First-principles data

Task: estimate the r²SCAN result for a neutral P-site vacancy (site 5 of 7) in rhombohedral In3Ga2Al2P7 in R3m, no. 160 (42-atom cell) (remark: doubtful).
Answer: net spin moment of the cell 0.333 μB and largest spin moment on one atom 0.043 μB

Q: What does PBEsol give for monoclinic AlGa3Se4TeS in Pm, no. 6?
A: The hole mass (harmonic mean over directions) is 0.484 m_e and the energy of mixing from Ga4Se4TeS and Al4Se4TeS in the Pmm2 structure is 1.056 meV/atom.

Task: estimate the r²SCAN result for Ni substituting for Cu in CoCuAl in F-43m (1 in 16).
Answer: density of states within about 0.4 eV of the Fermi level 0.475 states/eV per atom, spin polarisation near the Fermi level -23.97 %, net spin moment of the cell 27.67 μB and largest spin moment on one atom 1.834 μB

Q: What does PET-OMat-S (machine-learned potential) give for the (101) face of tetragonal Ti4IrRh in P4/mmm, no. 123 (11.6 Å film)?
A: The surface energy is 2.13 J/m2.

Q: What does PBEsol give for a neutral Ge-site vacancy in orthorhombic YNiGe in Pnma, no. 62 (24-atom cell, from the pure elements)?
A: The defect formation energy is 3.04 eV.

Task: estimate the AM05 result for rhombohedral Ba4Pd4LiAg3Zn4 in R3m, no. 160.
Answer: energy of formation -0.35 eV/atom

Task: estimate the HSE06 result for tetragonal HfPd2Cu in I4/mmm, no. 139.
Answer: density of states within about 0.2 eV of the Fermi level 0.312 states/eV per atom and mean Fermi velocity 6.511 10⁵ m/s

Task: estimate the HSE06 result for neutral antisite Ir on the Ga sublattice (next to 4 Ga, 2 Hf and 8 Ir) in orthorhombic HfIr6Ga5 in Immm, no. 71 (24-atom cell, from the pure elements) (remark: doubtful: it includes the strain energy of another functional's geometry).
Answer: defect formation energy 2.63 eV

Q: What does PBEsol give for a substitutional Ag impurity at the In site in rocksalt InN in Fm-3m, no. 225 (1 in 16)?
A: The substitution energy is 2.83 eV.

Q: What does PBEsol+U give for monoclinic CuSnSbSe3 in P21/m, no. 11?
A: The mean electron mass is 0.20 m_e.

Q: What does r2SCAN+rVV10 give for the (100) face of tetragonal AuCu2Zn in I-4m2, no. 119 (5.6 Å film)?
A: The work function is 4.62 eV.

Q: What does MEAM (force field) give for tetragonal Pt3Cu in P4/mmm, no. 123?
A: The volume is 14.3 Å³/atom.